Simulation summary

compound  symmetry  case  method  remark  result
subsurface interstitial N under the stepped Mo(321) surface  -  the most weakly bound atom of an adsorbed layer of 5.4 N atoms/nm² (3 per cell), with the others left on the surface, most stable site 2.15 to 4.3 Å deep  rev-vdW-DF2  this method missed its lab check on pure metals; a whole plane shifted sideways, so it may depend on the slab's size  energy relative to adsorbed N 1.60 eV
β-Si3N4(10-10) with 4.5 NH2 and 4.5 NH per nm², after adsorbing 6.0 HF per nm²  -  1.32 nm² cell  r2SCAN+rVV10  -  avg. Bader partial charge prior to modification, surface N binding 1 added H -1.57 e; mean Bader charge of surface N bonded to 1 added H, after modification -1.11 e
In-P bond-breaking step in wet etching of InP (modeled by the In(OH)2(H2O)-PH2 cluster) by liquid water  -  4 extra explicit H2O, pure water, hydrolysis reaction  ωB97M-V/SMD//B3LYP-D4  this method missed its lab check; the metal has fewer neighbors than in many solids, so may react far more easily than its film; the metal may hold too few waters; ωB97M-V's barriers on metals are below measured ones  log10 k (Eyring, per bond, k in s⁻¹, 25 °C, pure water) -4.7
gaseous SnMeI  -  name: iodo(methyl)tin  binary-encounter-Bethe (BEB) theory on G0W0 levels//ωB97X-D3(BJ)  not checked against measurements  electron-impact total ionization cross section (TICS) at 10 eV 0.544 Å²; electron-impact total ionization cross section (TICS) at 12 eV 2.21 Å²; electron-impact total ionization cross section (TICS) at 15 eV 4.60 Å²; electron-impact total ionization cross section (TICS) at 20 eV 8.10 Å²; electron-impact total ionization cross section (TICS) at 30 eV 12.0 Å²; electron-impact total ionization cross section (TICS) at 50 eV 13.9 Å²
fluorinated monoclinic ZrO2(-111), with 18.0 F per nm²  -  recoil ejection of O from the surface, kick 50° from the outward normal at a random open azimuth to the O atom, which has 3 O-Zr bonds to the surface and lies 1.89 Å below the highest atom, 1.33 nm² cell at 0 K  DFT (r2SCAN)  -  mean O–Zr anchoring bond length, pre-kick 2.06 angstrom; initial Bader charge of the O recoil atom -1.26 e; average Bader charge on the bonded Zr neighbours prior to recoil 2.75 e
hydroxylated hexagonal La2O3(0001), with 10.0 OH per nm²  -  reaction O-H* + O-Ti(NMe2)3* → (O)2Ti(NMe2)2* + HNMe2 (later ligand exchange; following O-H* + Ti(NMe2)4 → O-Ti(NMe2)3* + HNMe2; the grafted Ti is bonded to one O and one OH of the surface), 1.20 nm² cell  HSE06-D3(BJ)//r2SCAN+rVV10  r2SCAN+rVV10 missed its lab check on barriers  activation energy barrier (Ea) 0.25 eV; backward barrier from the adsorbed products 0.11 eV
amorphous indium gallium zinc oxide with an atomic ratio of In:Ga:Zn = 5:1:6  -  O atom (bonded to 1 In and 3 Zn; to 1 In and 2 Zn without the defect; 2.71 Å from the defect) at interstitial H (charge -1; as a hydroxyl; nearest metals Zn at 2.3 Å, Zn at 2.4 Å, Zn at 2.5 Å, In at 2.5 Å and Zn at 2.8 Å)  DFT (r2SCAN)  such values missed their lab check; a learned potential made the glass; it may ionize in a larger cell; metals trap two of the electrons, and in HSE06 such forms are almost never as stable as charge +1  ¹⁷O C_Q -2.47 MHz; quadrupolar asymmetry 0.38
Ga₇AlAs₈  F4̄3m, no. 216  arsenic-site bromine, ordered alloy, 16e site, CN = 4 (Ga), mean bond 2.46 Å  DFT (r2SCAN)  -  QTAIM charge of the Br atom with the defect in the +2 charge state -0.57 e
RuSi  Pm-3m  dissolved Nb, rich limits set by the pure elements or spontaneous vacancies, ignoring other compounds  PBEsol on r2SCAN geometries  the same calculation in r2SCAN missed its lab check; may not be converged with the cell's size; this route is in doubt  equilibrium Ea for Ru-vacancy-assisted diffusion from the ground-state site, Ru-rich 5.41 eV; activation energy for Si-vacancy-mediated diffusion at equilibrium under Ru-rich conditions, referenced to the most stable site 3.76 eV; activation energy for Ru-vacancy-mediated diffusion at equilibrium under Si-rich conditions, referenced to the most stable site 4.01 eV; equilibrium Ea for Si-vacancy-assisted diffusion from the ground-state site, Si-rich 6.05 eV
3C-SiC  F-43m  Au_{Si} center, 3C polytype, charge +2, spin 1/2, about C3v symmetry, nucleus: Si with 4 C at 1.87 to 1.88 Å, 1.88 Å from the atom with the most spin, mean of 3 alike  hybrid DFT (HSE06)  the isotropic part lacks core polarization  weakest principal silicon-29 hyperfine coupling 20.2 MHz; intermediate-magnitude principal value of the ²⁹Si hyperfine tensor 20.4 MHz; silicon-29 hyperfine interaction along the principal axis of strongest coupling 21.0 MHz
Zr(NEtMe)4 adsorbed on fluorinated rutile SnO2(110), with 4.7 terminal F and 4.7 bridging F per nm²  -  molecularly adsorbed at 0.58 per nm²  r2SCAN+rVV10  a lower structure may have been missed; at best metastable, as a reacted form is lower in r2SCAN+rVV10  E_ads,nl (nonlocal dispersion part of the adsorption energy) -0.92 eV
monoclinic (P21/c) Hf0.5Zr0.5O2 with Ba on 3.12% of the cation sites and compensating vacancies on 1.56% of the O sites  -  clamped to the polar phase's (111) plane at +2% biaxial strain, in its own lowest orientation, one quasi-random Zr16Hf15BaO63 cell  DFT-PBEsol  not checked against measurements  relative energy with respect to the ferroelectric Pca2_1 film -14.5 meV per formula unit
a Ge dangling bond (backed by three O) near the interface of nitrided GeO2 on Ge(001)  -  5.1 Å into the amorphous GeO2 from interface 1, total charge 0, reaction: Ge• + HF → Ge-F + H  r2SCAN + harmonic transition-state theory  one path at one site in one model; the released atom ends up bonded, not free; only H's modes are counted; no tunnelling; not checked against measurements  factor by which the forward reaction is faster with hydrogen than with deuterium at 125 °C 4.9; factor by which the forward reaction is faster with hydrogen than with deuterium at 400 °C 2.6; ratio of reverse rate constants for H and D, kr(H)/kr(D), at 125 °C 2.2; ratio of reverse rate constants for H and D, kr(H)/kr(D), at 400 °C 1.7
rhombohedral MoS2  -  Au_{i} center  DD-RSH-CAM  a lower state may be missing; a further charge may be stable; this method missed its lab check  most positive stable charge state 1 e; q_min (lowest stable charge state) 0.00 e
the reaction 2 MoOCl4(g) + 2 SiH3CH3(g) → MoSi2(s) + MoO2Cl2(g) + 3 Cl2(g) + 3 H2(g) + 2 CH3(g)  -  -  RPBE//rev-vdW-DF2  this method missed its lab check, putting depositions too far uphill  ΔE_rxn (electronic) 8.75 eV; Gibbs free energy of reaction at 200 °C and 1 bar partial pressure of each gas 5.43 eV; Gibbs free energy of reaction at 300 °C and 1 bar partial pressure of each gas 4.82 eV; Gibbs free energy of reaction at 400 °C and 1 bar partial pressure of each gas 4.21 eV
cubic PtAl₂  Fm3̄m, no. 225  aluminum-site bismuth, Δμi ≤ 0 and vacancy E_f ≥ 0 as the only bounds on the rich limits, no limits from other compounds  DFT (r2SCAN)  not checked against measurements  Bi impurity formation energy in the Pt-rich limit, referenced to bulk Bi 0.55 eV; Bi impurity formation energy in the Al-rich limit, referenced to bulk Bi 2.00 eV
Ru  P63/mmc  Ar migration by the interstitial mechanism  PBEsol on rescaled r2SCAN geometries  not checked against measurements; the small cell strains the interstitial, raising its energy; the small cell strains the saddle, raising its energy  Em (3D diffusion, without ZPE) 1.10 eV; migration energy Em for three-dimensional diffusion including r2SCAN ZPE 1.08 eV
TiN  Fm-3m  (100) cleavage through a layer of substitutional Cu on Ti sites, areal density of Cu 2.79 per nm² (1 every 4 planar primitive cells), neutral cell, cut across a 2.12 Å interlayer gap, mixed Ti/N termination on each face  RPBE on rescaled r2SCAN geometries  not checked against measurements  change in work of separation per Cu solute atom vs. the undoped crystal, without surface relaxation -0.53 eV; ideal cleavage strength (rigid separation, estimated at the opening where the r2SCAN stress peaks) 24.2 GPa; relative change in peak traction compared with the pure crystal, estimated at the r2SCAN peak opening -10.3 %
SiO2 on Si(110)  -  Si atom (bonded to 3 O at 1.60 to 1.62 Å and 1 Si at 2.34 Å; bonded to the added O; 1.4 Å into the amorphous SiO2 from the interface) at a Si dangling bond (backed by two O and one Si) with added O (charge -1; 1.8 Å into the amorphous SiO2 from the interface) in a stack  HSE06 ΔSCF  atoms' shifts narrowly missed their lab check; one small model of the interface; the frozen core made Si's shifts 12% too large in test molecules; includes this model's interface dipole  BE(Si 2p) − mean BE(Si 2p inside defect-free Si) 2.24 eV
(110) face of bare tantalum  -  ordered monolayer of the phosphonic acid C12H24F3O3P (R-PO(OH)2 → RPO3H* + ½ H2, R = 12,12,12-trifluorododecyl), coverage 3.72 molecules nm⁻², 2 per surface cell  BEEF-vdW on rev-vdW-DF2 geometries  this kind of calculation missed its lab check; such changes were mostly too negative  change in work function after coating (Δφ) -0.82 eV
ZrSiO4  I41/amd  Be_{Si} center  DD-RSH-CAM  -  most positive stable charge state 2 e; q_min (lowest stable charge state) -2 e
the reaction Ir(hfac)(CO)2* → Ir(hfac)(CO)* + CO* on Ir(111) precovered with 15.5 Zn per nm²  -  1.61 nm² cell, hfac: hexafluoroacetylacetonate  optB88-vdW//rev-vdW-DF2  the same calculation in rev-vdW-DF2 missed its lab check on clean surfaces' barriers; it binds differently on the clean surface  ΔETS relative to the clean surface (gas-phase reference for both) 2.50 eV
dissociation of adsorbed N2O into adsorbed NO and N on Cl-precovered Rh(111) (6.0 Cl atoms per nm²)  -  surface cell area 1.01 nm²  rev-vdW-DF2  the barrier may be too high, as the path starts above the reactants' lowest state  N···N distance in the TS, breaking bond 1.86 angstrom; TS imaginary mode frequency with a frozen slab (absolute value) 30 cm-1; net Bader charge of the adsorbate at the transition state -0.52 e; zero-point energy correction to the forward activation energy -0.06 eV
amorphous indium gallium zinc oxide with an atomic ratio of In:Ga:Zn = 4:1:1  -  In atom (bonded to 5 O; 2.63 Å from the defect) at interstitial H (charge -1; as a hydroxyl; nearest metals Zn at 2.3 Å, In at 2.6 Å, In at 2.6 Å, Zn at 2.9 Å and In at 3.0 Å)  DFT (r2SCAN)  such values missed their lab check, which had only other elements; a learned potential made the glass; it may ionize in a larger cell; metals trap two of the electrons, and in HSE06 such forms are almost never as stable as charge +1  ¹¹⁵In NMR quadrupolar coupling parameter C_Q 344 MHz; quadrupolar asymmetry 0.81
Si3Ge (P-4m2) doped with beryllium to 7.5×10²⁰ cm⁻³ (2.08% of the silicon sites)  -  ordered alloy host, neutral dopants in a periodic supercell, site with 2 Si and 2 Ge neighbors, lattice fixed at undoped r2SCAN values, C2v site, without spin-orbit coupling  TASK on r2SCAN geometries  the same calculation in HSE06 missed its lab check; another form is close in energy, and other methods may prefer it  optical (conductivity) effective mass of holes 0.361 m_0; Drude plasma frequency 2.40 eV
OH-terminated anatase TiO2(001) (4.7 terminal OH nm⁻²)  -  F atom (bonded to Ti of the surface; one of 2 alike) of reacted NF3 (split into NO (with O from the slab, with no bond to the surface) and 3 × F (on Ti)), θ = 0.78 nm⁻²  PBEsol ΔSCF on r2SCAN+rVV10 geometries  its lab check passed, but had no case like this; the real surface's full reconstruction is left out; other products may be lower  F 1s binding energy (referenced to the vacuum level of the adsorbate-free surface, calibrated to one measured line) 689.89 eV
wurtzite AlN with 8.33% Y on the cation sublattice  -  ε = -3% (biaxial), (0001) film, Al44Y4N48 SQS supercell, collective wurtzite-to-wurtzite inversion via the layered-hexagonal geometry  r2SCAN+rVV10  the band's highest image may be no saddle  transition-state cell volume normalised by the number of cation sites 22.16 Å3; c/a ratio at the transition state 1.766; calculated band-gap energy (at the transition state) 2.88 eV
amorphous Ga-Zn oxide (Ga:Zn = 2:1)  -  Ga atom (bonded to 4 O; 3.98 Å from the defect) at interstitial H (charge -1; as H on metal; nearest metals Zn at 1.6 Å, Ga at 1.8 Å, Ga at 2.9 Å, Zn at 3.1 Å and Zn at 3.2 Å)  LAK on r2SCAN geometries  such values missed their lab check; a learned potential made the glass; usually not the lowest form at this charge  gallium-71 quadrupolar coupling C_Q -16.1 MHz
amorphous HfO2 with 6.7 OH groups/nm²  -  surface O atom (bonded to H and Hf, and to Ta of the adsorbate; donating an H bond to O; level with the adsorbate-free surface's top heavy atom) beside the adsorbed product of the step O-H* + Ta(NMe2)5 → O-Ta(NMe2)4* + HNMe2, θ = 0.84 nm⁻²  r2SCAN ΔSCF on r2SCAN+rVV10 geometries  its lab check passed, but had no case like this; one small patch, and a learned potential made the glass; the product may have lower forms  O 1s binding energy (referenced to the vacuum level of the adsorbate-free surface, calibrated to one measured line) 535.63 eV; ΔBE(O 1s) vs. the substrate peak 1.28 eV; ΔBE_initial(O 1s) vs. substrate peak 0.60 eV; final-state term of ΔEB(O 1s) relative to the substrate peak 0.68 eV
amorphous In-Ga-Zn oxide (In:Ga:Zn = 3:2:1)  -  In atom (bonded to 6 O; 2.92 Å from the defect) at interstitial H (charge -1; as H on metal; nearest metals Ga at 1.7 Å, In at 2.1 Å, In at 2.1 Å, In at 2.9 Å and Ga at 3.2 Å)  HSE06 on r2SCAN geometries  such values missed their lab check, which had only other elements; a learned potential made the glass; usually not the lowest form at this charge  ¹¹⁵In NMR quadrupolar coupling parameter C_Q 151 MHz
H-terminated Ge(001)-(2×1) except at the reaction site  -  reaction SiH2CH3* + H* → SiH2* + CH4(g) (elimination from an adsorbed fragment; the group's CH3 leaves with the other site's H) at the two atoms of one dimer (Ge-SiH2CH3 and Ge-H), 2.56 nm² surface cell  r2SCAN+rVV10  -  d(C–H) at the TS (bond formed) 1.26 angstrom; transition-state interatomic distance of the Si–C bond broken in the reaction 2.13 angstrom; transition-state interatomic distance of the Ge–H bond broken in the reaction 2.07 angstrom; lower bound on the imaginary frequency of the transition state 670 cm-1
aqueous equilibrium [TaO(C6H4O2)(OH)2(H2O)]⁻ + C6H6O2 ⇌ [Ta(C6H4O2)2(OH)2]⁻ + 2 H2O  -  ligand, in any protonation state: catecholate  r2SCAN-D4/SMD//B3LYP-D4 with no outer waters  not checked against measurements, and ωB97M-V/SMD's mean absolute error on binding constants is 9.3 log units  logarithmic equilibrium constant log K at 25 °C 8.3